DFT results

optB88-vdW run on W6PCl17 [Imm2], point defect V_W× (8-fold site), 24-atom supercell, referenced to the pure elements (remark: doubtful: it includes the strain energy of another functional's geometry) finished: E_form = 2.1 eV
BEEF-vdW run on AgSn5 [Fmmm], point defect V_Ag×, supercell size: 24 atoms, chemical potential limit: Ag-rich (remark: doubtful: it includes the strain energy of another functional's geometry) finished: E_form = -0.3 eV
SG4 run on TiNbMo2 [Fm-3m], point defect Mo_Nb×, 32-atom supercell, referenced to the pure elements (remark: doubtful: it includes the strain energy of another functional's geometry) finished: E_form = -0.1 eV
DFT (PBEsol) run on Ta3Nb3AsP5 [Cm], point defect V_Ta× (site 1 of 3), 36-atom supercell, referenced to the pure elements finished: E_form = 4.1 eV
r²SCAN-L run on ordered W0.5Mo0.5 [R3], point defect V_Mo× (12-fold site), supercell size: 32 atoms, chemical potential limit: Mo-rich (remark: doubtful: it includes the strain energy of another functional's geometry) finished: E_form = 3.4 eV
r²SCAN-L run on Pt3In [C2/m], point defect H_i×, supercell size: 32 atoms, chemical potential limit: In-rich (remark: doubtful: it includes the strain energy of another functional's geometry) finished: E_form = 0.4 eV
DFT (r2SCAN) run on Y2ZrZn3 [P-3m1], point defect V_Y×, 36-atom supercell, referenced to the pure elements finished: E_form = 2.2 eV
r²SCAN+SOC run on V8W5 [R-3m], point defect v_V× (14-fold site), supercell size: 52 atoms, chemical potential limit: V-rich (remark: doubtful: it includes the strain energy of another functional's geometry) finished: E_form = 2.8 eV
DFT (PBEsol) run on Hf3AuCu2Zn3 [P31m], point defect Hf_Cu×, 27-atom supercell, referenced to the pure elements finished: E_form = 2.5 eV
SevenNet-0 (machine-learned potential) run on Sc3Ir2Co [P-3m1], point defect V_Ir× (site 1 of 3), 36-atom supercell, referenced to the pure elements finished: E_form = 2.6 eV
DFT (r2SCAN) run on BaAuAgGe2 [I-4m2], point defect V_Au×, 25-atom supercell, referenced to the pure elements finished: E_form = 1.1 eV
mBEEF run on SrRh6Ge3Si [P-6m2], neutral C interstitial, 33-atom cell, from the pure elements (remark: doubtful: it includes the strain energy of another functional's geometry) finished: E_form = 2.1 eV
hybrid DFT (HSE06) run on Zr3IrN [Cmcm], point defect V_Zr× (14-fold site), 30-atom supercell, referenced to the pure elements (remark: doubtful: it includes the strain energy of another functional's geometry) finished: E_form = 4.6 eV
PET-OMAD-S (machine-learned potential) run on Pt3PdTe8 [C2/m], point defect Pd_Te× (site 3 of 3), 36-atom supercell, referenced to the pure elements (remark: doubtful: it relaxed to a cell whose proportions differ from the given one's by over 8%) finished: E_form = 1.0 eV
DFT (PBEsol) run on Zr2Ta2WC5 [C2/m], point defect V_C× (next to 2 Ta and 4 Zr), 30-atom supercell, referenced to the pure elements finished: E_form = 0.5 eV
DFT (PBEsol) run on La3PdCu3 [Imm2], point defect V_Cu× (next to 2 Cu), 35-atom supercell, referenced to the pure elements finished: E_form = 0.9 eV
DFT (PBEsol) run on Ba2TiRuO6 [P4/mmm], point defect V_Ru×, 40-atom supercell, referenced to the pure elements finished: E_form = 2.9 eV
DFT (r2SCAN) run on Ti2Ir2In [P4/mbm], point defect V_Ti×, 30-atom supercell, referenced to the pure elements finished: E_form = 3.9 eV
DFT (PBEsol) run on BaSrTe2 [R-3m], neutral Te vacancy, 28-atom cell, from the pure elements (remark: doubtful) finished: E_form = 3.9 eV
hybrid DFT (HSE06) run on Ba2Pd6AlB [C2/m], point defect H_i×, 30-atom supercell, referenced to the pure elements (remark: doubtful: it includes the strain energy of another functional's geometry) finished: E_form = 0.1 eV
DFT (r2SCAN) run on Ca5Ge3H [I4/mcm], point defect V_H×, 36-atom supercell, referenced to the pure elements finished: E_form = 0.7 eV
hybrid DFT (HSE06) run on AgCuSnTe3 [P21/m], point defect H_i×, 24-atom supercell, referenced to the pure elements (remark: doubtful: it includes the strain energy of another functional's geometry) finished: E_form = -0.1 eV
MACE-MPA-0 (machine-learned potential) run on BaGa [I4/mmm], point defect C_i×, supercell size: 64 atoms, chemical potential limit: Ba-rich finished: E_form = 1.4 eV
OFR2 run on AgSn2TeSe3 [R-3m], point defect Se_Ag×, 28-atom supercell, referenced to the pure elements (remark: doubtful: it includes the strain energy of another functional's geometry) finished: E_form = 0.7 eV